Calculations on the reaction MoO2(C2H5)I* + H* → MoO2I* + C2H6* on Mo(110) with r2SCAN+rVV10//rev-vdW-DF2 (remark: the same calculation in rev-vdW-DF2 missed its lab check; only an estimate, as no saddle converged) yield an activation barrier from reactants adsorbed at infinite separation of 1.09 eV.
Calculations on the CH3C(CH)C(CH2)(CH3)O + O → CH3C(C)C(CH2)(CH3)O + OH reaction with all species adsorbed on Ru(0001) with r2SCAN+rVV10//rev-vdW-DF2 (remark: the same calculation in rev-vdW-DF2 missed its lab check) yield an activation barrier from reactants adsorbed at infinite separation of 1.49 eV.
With rev-vdW-DF2, we obtain for the Rh(CH2CHCH2)(CO)2 + O → Rh(CH2CHCH)(CO)2 + OH reaction with all species adsorbed on Rh(111) (remark: this method missed its lab check) an activation barrier from reactants adsorbed at infinite separation of 1.43 eV.
With RPBE//rev-vdW-DF2, we obtain for the elementary step cyclo[CCH(O)CHCH2CHCH]* + O* -> cyclo[CCH(O)CHCHCHCH]* + OH* on the Ir(211) surface an activation barrier from reactants adsorbed at infinite separation of 1.43 eV.